First-principles data

crystal & symmetry & system & theory & remark & result \\
\hline
titanium telluride Ti2Te & I4/mmm, No. 139 & neutral Te vacancy, 27-atom cell, Ti-rich & DFT (LDA) & doubtful: it includes the strain energy of another functional's geometry & formation energy 2.73 eV \\
(110)-oriented ordered PdGe0.5Si0.5 surface & P4mm, No. 99 & 4.8 Å film & HISS & doubtful: it includes the strain energy of another functional's geometry & surface energy γ 0.70 J m-2 \\
Al4AsSb3 & P3m1 & neutral Sb-on-As antisite, 72-atom cell & DFT-HSE06 & - & calculated largest energy gap near the Fermi level 1.080 eV; calculated occupied-unoccupied gap 1.080 eV \\
Co-Ga-Al compound CoGa2Al6 & P-62m, No. 189 & (10-10) face, 17.8 Å film & DFT (LDA) & - & calculated energy band gap 0.00 eV \\